Computed values

crystal  space group  method  double refraction  n  measured
RbNa3(SO4)2  P-3m1  r²SCAN, of the electrons alone, at long wavelengths  0.002  1.513  -
Rb₂AgRhI₆  P3̄m1  r²SCAN, of the electrons alone  0.063  2.179  -
Cs₂LiBiF₆  Fm3̄m  HSE06, of the electrons alone, at long wavelengths  0.000  1.561  -
tetragonal lithium yttrium tetrafluoride  -  r²SCAN, of the electrons alone, at long wavelengths  0.030  1.501  refractive index = 1.448 (at 1053 nm)